isolated slab with 5 metal-atom layers built from bulk P21/c Hf0.5Zr0.5O2 in the (111) orientation, alternating Hf and Zr planes, 1 O per surface per 49 Å² cell replaced by 2 Cl each
functional: PBEsol on r2SCAN+rVV10 geometries
remark: not checked against measurements
γ_surf (mean of both faces, relative to the crystal and free HCl and H2O at 0 K): 0.86 J m⁻²
formation energy relative to bulk monoclinic P21/c and gas-phase HCl and H2O at 0 K: 264.4 meV per cation
ΔE_rxn per O exchanged for 2 Cl (clean-slab reference, HCl consumed, H2O formed, negative if favored): -1.451 eV
magnitude of the vacuum-level offset between the two faces: 0.01 eV